Computed values

Formula, System, Theory, Remark, "I 3d5/2 BE (vs. E_vac of the adsorbate-free surface, one-point calibration to experiment) [eV]"
clean p(2×2)-reconstructed Si0.5Ge0.5(100) surface with asymmetric dimers, "I atom (bonded to Si, and to Si of the surface) of intact adsorbed SiH2I2, surface coverage 0.82 nm⁻²", PBEsol ΔSCF on r2SCAN+rVV10 geometries, "its lab check passed, but had no case like this; one random arrangement of the alloy; at best metastable, as a reacted form is lower", 625.74